r2SCAN meta-GGA run on K3RuO5 (P3121) finished: energy above the convex hull = 7 meV/atom, energy of cohesion = 4.00 eV per atom, mass density = 3.23 g/cc